Simulation summary

- Hf₂Zr₃SnSb₃ (Cmcm, orthorhombic): r2SCAN density 9.35 g/cm³, cohesive energy 5.18 eV/atom, states at Fermi level 0.57 per eV per atom
- TiSnO₄ (P2/c, monoclinic): r2SCAN density 5.79 g/cm³, cohesive energy 5.80 eV/atom
- KAu₄Si (Cmcm, orthorhombic): r2SCAN density 10.72 g/cm³, cohesive energy 3.38 eV/atom, states at Fermi level 0.31 per eV per atom
- Li4Mg12ZrAl12 (I-43m): r2SCAN density 2.21 g/cm³, energy above competing phases 25 meV/atom, cohesive energy 2.72 eV/atom, states at Fermi level 0.30 per eV per atom
- Ca₃Co₂O₅Br₂ (I4/mmm, tetragonal): r2SCAN+rVV10 density 4.36 g/cm³, energy above competing phases 101 meV/atom, cohesive energy 5.00 eV/atom
- Zr4CdAl2 (Cmmm): r2SCAN density 6.22 g/cm³, energy above competing phases 5 meV/atom, cohesive energy 4.81 eV/atom, states at Fermi level 0.61 per eV per atom
- LuCr₂Si₂ (I4/mmm, tetragonal): r2SCAN density 6.85 g/cm³, energy above competing phases -67 meV/atom, cohesive energy 4.65 eV/atom, states at Fermi level 0.43 per eV per atom
- LiAgIn₂Te₄ (P222₁, orthorhombic): r2SCAN density 5.26 g/cm³, energy above competing phases 0 meV/atom, cohesive energy 2.87 eV/atom
- Sc2TiNi2Si3 (Cmcm): PBE density 4.65 g/cm³, energy above competing phases 33 meV/atom, cohesive energy 5.42 eV/atom, states at Fermi level 0.68 per eV per atom
- La₃Al (Fm-3m, cubic): PBE density 5.95 g/cm³, energy above competing phases 171 meV/atom, cohesive energy 4.07 eV/atom, states at Fermi level 1.64 per eV per atom [observed: La3Al (hexagonal, P63/mmc): density 5.971 g/cm³ (X-ray density)]
- Rb₂LiAlF₆ (Fm-3m, cubic): PBEsol density 4.03 g/cm³
- Ta₄GaC₃ (P3m1, trigonal): r2SCAN density 13.57 g/cm³, energy above competing phases 7 meV/atom, cohesive energy 7.84 eV/atom, states at Fermi level 0.30 per eV per atom